First-principles data

A neutral O vacancy in Li3BaTa4O12 [Im-3] (40-atom cell) was studied in HSE06, where its density of states within about 0.4 eV of the Fermi level equals 0.139 states/eV per atom.

Within HSE06, Mn3Cr8Si5 [Pm-3m, cubic] is found to have a density of states within about 0.4 eV of the Fermi level of 0.308 states/eV per atom, a spin polarisation near the Fermi level of -99.61 % and a largest spin moment on one atom of 2.356 μB.

Within GAM, the neutral nickel self-interstitial in Y2Ni2Te [P-6m2, hexagonal] (35-atom cell) is found to have a density of states within about 0.4 eV of the Fermi level of 0.848 states/eV per atom.

Zr3TiCu2Au6 [I4mm, tetragonal] was studied in PBEsol, where its density of states within about 0.4 eV of the Fermi level equals 0.536 states/eV per atom, its spin polarisation near the Fermi level equals 14.45 %, its largest spin moment on one atom equals 0.509 μB and its energy of mixing from Zr2CuAu3 and Ti2CuAu3 in the P4mm structure equals 8.047 meV/atom.

The neutral nitrogen self-interstitial in InAl5N3P3 [P3m1, trigonal] (48-atom cell) was studied in r2SCAN+D3(BJ)+SOC, where its density of states within about 0.4 eV of the Fermi level equals 0.121 states/eV per atom.

Within SOGGA, a neutral helium interstitial defect in Th3P4-type La3Te4 (28-atom cell) is found to have a density of states within about 0.4 eV of the Fermi level of 0.742 states/eV per atom.

CaMg8Y3 [P3m1, trigonal] was studied in HSEsol, where its density of states within about 0.4 eV of the Fermi level equals 0.733 states/eV per atom.

SrMoF6 [Fm-3m, cubic] was studied in TM (remark: doubtful: the average over energy may be far from the value at the Fermi level itself, and can even change the other way), where its density of states within about 0.4 eV of the Fermi level equals 0.517 states/eV per atom.

Within vdW-DF-C09, Cs2NbBr2I4 [I4/mmm, tetragonal] is found to have a density of states within about 0.4 eV of the Fermi level of 0.778 states/eV per atom.

Within r²SCAN, Fe2Pt5Ni7 [P4/mmm] is found to have a density of states within about 0.4 eV of the Fermi level of 0.906 states/eV per atom, a spin polarisation near the Fermi level of -62.48 % and a largest spin moment on one atom of 3.170 μB.

Br substituting for C in V2GaC [P63/mmc] (1 in 8) was studied in HSE06, where its density of states within about 0.4 eV of the Fermi level equals 0.402 states/eV per atom.

Within MS-B86bl, the neutral selenium vacancy (site 2 of 8) in TaTi2SnSe8 [P3m1, trigonal] (36-atom cell) is found to have a density of states within about 0.4 eV of the Fermi level of 0.343 states/eV per atom.

Within HSE06, a substitutional tungsten impurity at the bismuth site in Sc2BiS [R-3m, rhombohedral] (1 in 7) is found to have a density of states within about 0.4 eV of the Fermi level of 0.460 states/eV per atom.

Sr2Ga6Al7Si [P1, triclinic] (middle pair) was studied in PBEsol, where its density of states within about 0.4 eV of the Fermi level equals 0.290 states/eV per atom and its interaction energy of the pair (negative for attraction) equals -0.074 eV.

Within rev-vdW-DF2, the neutral arsenic vacancy in Sb3AsTe3 [C2/m, monoclinic] (42-atom cell) is found to have a density of states within about 0.4 eV of the Fermi level of 0.261 states/eV per atom.

LaZr2Ga2 [I4/mmm] was studied in PBEsol, where its density of states within about 0.4 eV of the Fermi level equals 1.133 states/eV per atom.

Zr3TiNb3N8 [R-3m, rhombohedral] was studied in r2SCAN+SOC, where its density of states within about 0.4 eV of the Fermi level equals 0.354 states/eV per atom.

A neutral iron antisite on the zinc site in WFe4Zn [F-43m, cubic] (24-atom cell) was studied in r2SCAN+rVV10, where its density of states within about 0.4 eV of the Fermi level equals 0.645 states/eV per atom, its spin polarisation near the Fermi level equals 7.67 %, its net spin moment of the cell equals 33.69 μB and its largest spin moment on one atom equals 3.011 μB.

Sc3Zn2In [P4/mmm] was studied in HSE06, where its density of states within about 0.4 eV of the Fermi level equals 0.491 states/eV per atom.

A substitutional gold impurity at the silver site in CaMgAgGa [F-43m, cubic] (1 in 8) was studied in optB88-vdW, where its density of states within about 0.4 eV of the Fermi level equals 0.434 states/eV per atom.

A neutral aluminum antisite on the nickel site in Ni2ZnAl2 [P4/mbm, tetragonal] (30-atom cell) was studied in SG4, where its density of states within about 0.4 eV of the Fermi level equals 0.260 states/eV per atom.

Within PBEsol, a neutral H interstitial in VWPt6 [P-6m2] (24-atom cell) is found to have a density of states within about 0.4 eV of the Fermi level of 0.792 states/eV per atom.

Within LDA, Zr2PdSb3 [P-4m2, tetragonal] is found to have a density of states within about 0.4 eV of the Fermi level of 0.553 states/eV per atom.

Within LDA, V4AgAuS8 [Cm, monoclinic] is found to have a density of states within about 0.4 eV of the Fermi level of 0.593 states/eV per atom.